zinc blende gallium(III) arsenide (F-43m), gallium-site gold (Au_Ga), charge +1, spin 3/2, about C3v symmetry, nucleus: As with 4 Ga at 2.45 to 2.46 Å, 6.17 Å from the atom with the most spin, mean of 3 alike
functional: PBEsol on HSE06 geometries
remark: the ground state is unsure; not a gapped ground state in this method; the isotropic part lacks core polarization; in a test radical the isotropic part was over 25% off the all-electron value
⁷⁵As isotropic hfcc: 9.62 MHz
axial component T of the As-75 hyperfine tensor (A∥ = a_iso + 2T): 4.17 MHz